Calculated properties

formula & symmetry & method & result \\
\hline
C8H18Cl2N2O2Zn & No. 2 & r2SCAN+rVV10 shifted to the HSE06 gap & onset of direct absorption at 1 per μm 6.74 eV; theoretical onset above band gap 0.22 eV; onset of direct absorption at 10 per μm 7.35 eV; direct absorption at 589 nm 0.00 per μm; efficiency of an ideal solar cell 0.5 μm thick by direct absorption 0.0 % \\
LaFe2B6 & No. 71 & DFT-r2SCAN & electrons per atom (filled shells, La 5d) 2.1; band centre from the Fermi level (filled shells, La 5d) -4.34 eV; electrons per atom (filled shells, La 4f) 0.3; band centre from the Fermi level (filled shells, La 4f) -2.09 eV; electrons per atom (filled shells, Fe 3d) 6.7; band centre from the Fermi level (filled shells, Fe 3d) -2.98 eV \\
AgIn(SeO3)2 & No. 62 & DFT-r2SCAN & mean Bader basin volume (Ag) 20.4 Å³; mean Bader basin volume (In) 11.5 Å³; mean Bader basin volume (Se) 15.4 Å³; mean Bader basin volume (O) 13.9 Å³ \\
Ta2Cr3Ge & No. 166 & DFT-r2SCAN & energy of formation -0.13 eV/atom \\
Sr2Pd2GaAl & No. 72 & DFT-r2SCAN & energy of formation -0.64 eV/atom \\
Sc8CTe3Se3 & No. 166 & DFT-r2SCAN & interband ε2 (3 eV) 6.1; interband ε2 (5 eV) 7.7 \\
EuNi2Sb2 & No. 139 & DFT-HSE06 & theoretical band gap 0.00 eV \\
MgMn2O(PO4)2 & No. 62 & r2SCAN+U & field gradient Vzz (Mg) 0.75 ×10²¹ V/m²; field gradient's asymmetry (Mg) 0.08; quadrupole coupling size (Mg) 3.62 MHz; highest NQR line (Mg) 1.08 MHz \\
CaCuAs2O7 & P21/c & r2SCAN+U & electrons per atom (filled shells, O 2p) 5.0; band centre from the valence band top (filled shells, O 2p) -2.52 eV \\
C16H18CuO10 & P-1 & r2SCAN+rVV10 & mean Bader basin volume (Cu) 11.4 Å³; mean Bader basin volume (H) 4.0 Å³; mean Bader basin volume (C) 9.5 Å³; mean Bader basin volume (O) 16.8 Å³ \\
La6Mg5Sb & Cmmm & DFT-r2SCAN & mean Bader basin volume (La) 31.0 Å³; mean Bader basin volume (Mg) 29.1 Å³; mean Bader basin volume (Sb) 43.2 Å³ \\
CsNa2LaCl6 & No. 146 & DFT-HSE06 & theoretical band gap 6.57 eV \\